First-principles data

Task: estimate the HSE06 result for monoclinic Cs2BeTi3O8 (#4).
Answer: computed direct gap Eg^dir 4.38 eV and computed band gap with SOC 4.38 eV

Q: What does r2SCAN+rVV10 give for hexagonal NaTaSe2 (#187)?
A: The computed band gap is 0.5 eV.

Task: estimate the r2SCAN result for monoclinic TaAsO4 (#14).
Answer: average volume per atom 14 A^3/atom

Task: estimate the r2SCAN result for trigonal Au2Ti4N3 (#164).
Answer: computed band gap 0.0 eV

Q: What does r2SCAN+rVV10 give for monoclinic In3AlSb2As2 (#5)?
A: The average volume per atom is 30 A^3/atom.

Task: estimate the HSE06 result for trigonal Al2O3 (#162).
Answer: computed band gap 4.4 eV
Measurements on Al2O3 (α, R-3c) find a band gap of 8.8 eV (300 K).

Task: estimate the r2SCAN+U result for monoclinic Ag3BiRu2(SO4)6 (#5).
Answer: density 4.51 g cm⁻³ and energy relative to the most stable decomposition products -19 meV atom⁻¹

Task: estimate the r2SCAN result for Ca2Sc5O9 (C2/m).
Answer: net spin moment 0.0 Bohr magnetons per atom

Q: What does HSE06 give for rhombohedral ZnHfO3 (#167)?
A: The computed direct gap Eg^dir is 5.24 eV, the computed band gap with SOC is 5.20 eV, the density is 8.17 g cm⁻³ and the energy relative to the most stable decomposition products is 80 meV atom⁻¹.

Q: What does r2SCAN give for tetragonal CaFe4Pt2(100) surface (#136)?
A: The E_vac − EF is 2.9 eV.

Q: What does r2SCAN give for hexagonal La2O3(01-11) surface (#164) (remark: on (01−11), next to La and O)?
A: The activation barrier Ea for dissociative adsorption of H2(g) calculated with the r2SCAN functional is 0.08 eV, the dissociation barrier of adsorbed H2 (r2SCAN) is 0.17 eV, the ETS(H2 dissociation, r²SCAN) is 0.08 eV and the final-state energy for H2 dissociation onto adjacent sites (r2SCAN) is -0.11 eV.

Q: What does HSE06+D3 give for monoclinic Cs2AlAsS (#12)?
A: The computed direct gap Eg^dir is 2.99 eV, the computed band gap with SOC is 2.93 eV, the density is 4.19 g cm⁻³ and the energy relative to the most stable decomposition products is 12 meV atom⁻¹.

Task: estimate the HSE06 result for monoclinic BaAg(SO4)2 (#12).
Answer: computed direct gap Eg^dir 2.28 eV

Q: What does r2SCAN give for tetragonal CsNdIr4Si4 (#123)?
A: The elastic shear modulus is 53 GPa and the Young's modulus is 130 GPa.

Task: estimate the r2SCAN result for tetragonal MoNi4Cu2Bi (#119).
Answer: average volume per atom 14 A^3/atom

Q: What does r2SCAN+rVV10 give for triclinic Mg2TlSn2As5 (#1)?
A: The formation energy per atom is -0.3 eV per atom.